Simulation summary

According to LDA, a neutral Ti vacancy defect (site 1 of 2) in monoclinic Ti₄ZrHfN₆ (space group C2/m) (supercell of 24 atoms) has a density of electronic states g(E) within roughly 0.4 eV on either side of the Fermi level of 0.343 states/eV per atom.
According to PW91, HfZrAl6 (space group Cmcm) has a density of electronic states g(E) within roughly 0.4 eV on either side of the Fermi level of 0.292 states/eV per atom.
At the GGA-PBEsol level, a neutral Zr vacancy defect in A15 SnZr₃ (supercell of 32 atoms) shows a density of electronic states g(E) within roughly 0.4 eV on either side of the Fermi level of 1.211 states/eV per atom.
At the GGA-PBEsol level, Pb substituting for In (site 3 of 3) in In7Bi (space group P-6m2) (4.76% Pb) (remark: doubtful: the k-mesh, or the interpolation on it, may be too coarse) shows a density of electronic states g(E) within roughly 0.4 eV on either side of the Fermi level of 0.492 states/eV per atom.
According to vdW-DF-C09, In substituting for Ir in rutile iridium(IV) oxide (1/8 substitution) has a density of electronic states g(E) within roughly 0.4 eV on either side of the Fermi level of 0.468 states/eV per atom.
At the WC level, Zr substituting for Ti in Ti2HfCN2 (space group P-3m1) (1 in 8) shows a density of electronic states g(E) within roughly 0.4 eV on either side of the Fermi level of 0.321 states/eV per atom.
According to AM05, Pb substituting for Zr in rock-salt ZrN (space group Fm-3m) (1 in 16) has a density of electronic states g(E) within roughly 0.4 eV on either side of the Fermi level of 0.308 states/eV per atom.
According to PBE+D3, a neutral interstitial H atom in monoclinic ordered Ga₀.₅Al₀.₅Sb (space group C2/m) (supercell of 32 atoms) has a density of electronic states g(E) within roughly 0.4 eV on either side of the Fermi level of 0.387 states/eV per atom.
According to GGA-PBEsol, Co4HfZrSi4 (space group Cmmm) has a density of electronic states g(E) within roughly 0.4 eV on either side of the Fermi level of 0.562 states/eV per atom.
According to rSCAN, Sn substituting for Al in vanadium aluminium carbide MAX phase (space group P6₃/mmc) (1/8 substitution) has a density of electronic states g(E) within roughly 0.4 eV on either side of the Fermi level of 0.567 states/eV per atom.
According to PBE+D3(BJ), trigonal SnTiS₂Se₂ (space group P3m1) has a density of electronic states g(E) within roughly 0.4 eV on either side of the Fermi level of 0.166 states/eV per atom.
According to WC, a neutral Hf vacancy defect in trigonal ordered Hf₀.₅Zr₀.₅N (space group P3̄m1) (supercell of 32 atoms) has a density of electronic states g(E) within roughly 0.4 eV on either side of the Fermi level of 0.271 states/eV per atom.
At the GGA-PBE level, B substituting for C (next to 4 Nb and 2 Ta) in tetragonal NbTa₂C₃ (space group I4/mmm) (1/15 substitution) shows a density of electronic states g(E) within roughly 0.4 eV on either side of the Fermi level of 0.312 states/eV per atom.
At the GGA-PBEsol level, Pd3PAs (space group Pmm2) shows a density of electronic states g(E) within roughly 0.4 eV on either side of the Fermi level of 0.651 states/eV per atom.
At the GGA-PBEsol level, Mn substituting for Mo (site 2 of 2) in trigonal ordered W₀.₅Mo₀.₅N (space group P3m1) (1/8 substitution) shows a density of electronic states g(E) within roughly 0.4 eV on either side of the Fermi level of 0.395 states/eV per atom, a DOS spin polarization near EF of 2.65 %, a net spin magnetization integrated over the cell of 2.477 Bohr magnetons and a maximum site-projected spin moment of 2.774 Bohr magnetons.
At the PBE+D3 level, trigonal SnGe₂ (space group P3m1) shows a density of electronic states g(E) within roughly 0.4 eV on either side of the Fermi level of 0.080 states/eV per atom.
At the GGA-PBEsol level, orthorhombic WMoTa₃C₅ (space group Imm2) shows a density of electronic states g(E) within roughly 0.4 eV on either side of the Fermi level of 0.413 states/eV per atom.
According to r²SCAN+rVV10, TiCuAl4 (space group I4/mmm) (remark: doubtful) has a density of electronic states g(E) within roughly 0.4 eV on either side of the Fermi level of 0.688 states/eV per atom.
At the LDA level, a neutral native C interstitial in trigonal NbTaHfC₃ (space group P3m1) (supercell of 24 atoms) shows a density of electronic states g(E) within roughly 0.4 eV on either side of the Fermi level of 0.275 states/eV per atom.
According to rev-vdW-DF2, orthorhombic ordered Hf₀.₅Ti₀.₅Si₂ (space group Amm2) has a density of electronic states g(E) within roughly 0.4 eV on either side of the Fermi level of 0.276 states/eV per atom.
At the LDA level, orthorhombic SnTl₂Hf₄ (space group Cmmm) shows a density of electronic states g(E) within roughly 0.4 eV on either side of the Fermi level of 0.444 states/eV per atom.
According to GGA-PBE, C substituting for N in delta-tungsten mononitride (1/18 substitution) has a density of electronic states g(E) within roughly 0.4 eV on either side of the Fermi level of 0.498 states/eV per atom.
According to r²SCAN, tetragonal yttrium nickel borocarbide (YNi₂B₂C) (space group I4/mmm) has a density of electronic states g(E) within roughly 0.4 eV on either side of the Fermi level of 0.393 states/eV per atom.
According to LDA, hexagonal ReSnS₄ (space group P6̄m2) has a density of electronic states g(E) within roughly 0.4 eV on either side of the Fermi level of 0.353 states/eV per atom.
At the GGA-PBE level, a neutral Ni vacancy in Ni (space group Fm-3m) (27-atom cell) shows a density of electronic states g(E) within roughly 0.4 eV on either side of the Fermi level of 1.554 states/eV per atom, a DOS spin polarization near EF of -69.77 %, a net spin magnetization integrated over the cell of 16.68 Bohr magnetons and a maximum site-projected spin moment of 0.715 Bohr magnetons.
According to PBE+D3(BJ), monoclinic ordered Ta₀.₅Nb₀.₅WS₀.₅Se₃.₅ (space group Pm) has a density of electronic states g(E) within roughly 0.4 eV on either side of the Fermi level of 0.374 states/eV per atom and an E_mix (ref. Nb₂W₂SSe₇ and Ta₂W₂SSe₇, both Pm) of -0.385 meV/atom.
At the GGA-PBE level, cubic Ti₃ScN₄ (space group Pm3̄m) (remark: doubtful) shows a density of electronic states g(E) within roughly 0.4 eV on either side of the Fermi level of 0.394 states/eV per atom.
According to LDA, Br substituting for S (site 1 of 4) in TaNbS4 (space group P-3m1) (12.5% Br) has a density of electronic states g(E) within roughly 0.4 eV on either side of the Fermi level of 0.499 states/eV per atom.
According to r²SCAN, B2 GaNi (space group Pm3̄m) has a density of electronic states g(E) within roughly 0.4 eV on either side of the Fermi level of 0.431 states/eV per atom.
At the LAK level, a neutral Cu vacancy defect in rhombohedral Al₄CuRu (space group R3̄m) (supercell of 24 atoms) shows a density of electronic states g(E) within roughly 0.4 eV on either side of the Fermi level of 0.357 states/eV per atom.
At the r²SCAN level, trigonal NiPd₅ (space group P3̄m1) shows a density of electronic states g(E) within roughly 0.4 eV on either side of the Fermi level of 1.029 states/eV per atom, a DOS spin polarization near EF of -42.19 % and a maximum site-projected spin moment of 1.154 Bohr magnetons.
According to r²SCAN+rVV10, NbVC (space group P3m1) has a density of electronic states g(E) within roughly 0.4 eV on either side of the Fermi level of 0.538 states/eV per atom.